| crystal | space group | case | theory | remark | result |
|---|---|---|---|---|---|
| Hf$_{2}$GaC | P6$_{3}$/mmc, no. 194 | In$_{\mathrm{Ga}}$ defect, sublattice concentration 1/8 | r2SCAN | - | DOS within ~0.4 eV of E$_{F}$ 0.280 states/eV per atom |
| PtCo$_{7}$Si$_{3}$Ge | Pm, no. 6 | neutral B$_{\mathrm{i}}$ defect, 24-atom supercell | HSE06 | - | DOS within ~0.4 eV of E$_{F}$ 0.221 states/eV per atom; spin polarisation near the Fermi level 8.19 %; total magnetization of the cell 14.98 μ_B; maximum atom-resolved spin moment 1.650 μ_B |
| Au8AgIn2 | Immm | neutral Ag interstitial, 33-atom cell, from the pure elements | WC | doubtful: it includes the strain energy of another functional's geometry | formation enthalpy -0.44 eV |
| Na$_{2}$HgSnSe$_{4}$ | I$\bar{4}$, no. 82 | - | TM | - | average electron effective mass 0.22 m₀ |
| (010)-oriented Y$_{2}$CoSi$_{2}$ surface | C2/m, no. 12 | 6.1 Å thick film | PBEsol | - | total magnetic moment per atom 0.00 μB/atom |
| β-MgMoO4 | C2/m | Pt substituting for Mg (site 1 of 2), 1 in 8 | r2SCAN | - | total magnetization of the cell 2 μ_B; maximum atom-resolved spin moment 1.227 μ_B |
| Y$_{2}$CI$_{2}$ | R$\bar{3}$m, no. 166 | 2D form, 1-layer slab | vdW-DF2 | doubtful: it includes the strain energy of another functional's geometry | formation energy per atom -1.19 eV atom⁻¹ |
| YZn2Sn2 | Cmcm | (001) surface, 8.6 Å film | optPBE-vdW | - | DOS within ~0.2 eV of E$_{F}$ 0.595 states/eV per atom |
| FeNbF6 | Fm-3m | neutral Nb vacancy, 32-atom cell | PBEsol | doubtful: the result may have an error that comes from the set-up or the analysis | maximum atom-resolved spin moment 3.588 μ_B |
| La$_{2}$AgSi$_{3}$ | P$\bar{6}$m2, no. 187 | - | MACE-MPA-0 (machine-learned potential) | without LO-TO splitting | highest-frequency Γ mode without LO–TO splitting 279 1/cm |
| NbNi$_{5}$ | F$\bar{4}$3m, no. 216 | W$_{\mathrm{Nb}}$ defect, sublattice concentration 1/4 | optB88-vdW | - | DOS within ~0.4 eV of E$_{F}$ 0.864 states/eV per atom |
| Ra2ZrSnO6 | Fm-3m | K substituting for Ra, 1 in 8 | HSE06 | - | calculated widest DOS gap near the Fermi level E$_{F}$ 4.844 eV; maximum atom-resolved spin moment 0.043 μ_B |